DFT (PBEsol) predicts that L12 FeCu3 (remark: not the ground state; without LO-TO splitting) has a highest zone-center phonon of 254 cm-1.
r2SCAN meta-GGA predicts that LaZnAl (C2/m) (on the lattice of LaNiAl) has a mean distance to the nearest neighbour of 2.684 Å and a mean distance from the Zn site to its 7 nearest neighbours of 2.787 Å.
DFT (PBEsol) predicts that Ni6AlSi (P4/mmm, #123) has a density of states within about 0.2 eV of the Fermi level of 0.943 states/eV per atom, a spin polarisation near the Fermi level of -18.36 % and a largest spin moment on one atom of 0.113 μB.
DFT (PBEsol) gives In2Ga3P3As2 (R3m, #160) ((11-20) biaxial strain, ε = +0.5%) (remark: doubtful: the gap is so narrow that the bands may be crossed or inverted) a calculated band gap of 0.1 eV.
HSE06 hybrid DFT predicts that ScGaF6 (Fm-3m, #225) has a calculated band gap of 9.2 eV.
MACE-MPA-0 (machine-learned potential) gives CuNiSb (F-43m) a longitudinal speed of sound in a polycrystal of 4.013 km/s, a transverse speed of sound in a polycrystal of 1.847 km/s and an elastic Debye temperature of 243.0 K.
SevenNet-l3i5 (machine-learned potential) predicts that HfZr2C3 (P3m1, #156) (+1.6% biaxial strain in (0001), no Poisson relaxation) (remark: without LO-TO splitting) has a highest zone-center phonon of 561 cm-1.
r2SCAN meta-GGA predicts that VP4 (C2/c, #15) has a formation energy of -0.4 eV/atom.
DFT (PBEsol) predicts that RbLi2Sb (R3m) has a bulk modulus of 17 GPa.
DFT (PBEsol) gives HfZnNi (I4mm, #107) a density of states within about 0.2 eV of the Fermi level of 0.629 states/eV per atom, a mean Fermi velocity of 2.495 10⁵ m/s, a shear modulus (Hill average) of 38.52 GPa, a Young's modulus (Hill average) of 106.3 GPa, an elastic constant C11 of 166.2 GPa and an elastic constant C12 of 134.3 GPa.
PET-OMAD-S (machine-learned potential) gives Ga6AsSb5 (P3m1, #156) a lowest optical phonon at the zone centre (negative if imaginary) of 28.20 cm⁻¹, a mean lattice thermal conductivity at 300 K of 15.99 W/(m K), a lattice thermal conductivity across the c axis at 300 K of 16.84 W/(m K), a lattice thermal conductivity along the c axis at 300 K of 14.28 W/(m K) and a mean lattice thermal conductivity at 300 K with a single isotope of each element of 16.26 W/(m K).
HSE06 hybrid DFT gives RhPdZnAl (P4mm, #99) (+3% strain along [110], no Poisson relaxation) a density of states within about 0.2 eV of the Fermi level of 0.216 states/eV per atom, a mean Fermi velocity of 8.109 10⁵ m/s, an energy relative to the unstrained cell of 11.05 meV/atom and a uniaxial stress, positive in tension of 8.261 GPa.
DFT-LDA predicts that Ti3Ir2In3 (P-62m) has a density of states within about 0.2 eV of the Fermi level of 0.477 states/eV per atom.
r2SCAN meta-GGA predicts that ScIn5N6 (P-4m2, #115) has a density of 6.292 g/cm³, a mean distance to the nearest neighbour of 2.152 Å, a lattice constant a of 3.532 Å, a lattice constant c of 14.88 Å and a mean distance from the In site to its 4 nearest neighbours of 2.168 Å.
MACE-MPA-0 (machine-learned potential) predicts that Ca2PSb2 (Immm, #71) has a lowest optical phonon at the zone centre (negative if imaginary) of 71.37 cm⁻¹.
HSE06 hybrid DFT gives Ta2PtPd (Cmmm, #65) a density of states within about 0.2 eV of the Fermi level of 0.475 states/eV per atom, a mean Fermi velocity of 6.726 10⁵ m/s, a shear modulus (Hill average) of 107.7 GPa, a Young's modulus (Hill average) of 282.0 GPa, a Poisson's ratio (Hill average) of 0.310 and a longitudinal speed of sound in a polycrystal of 4.764 km/s.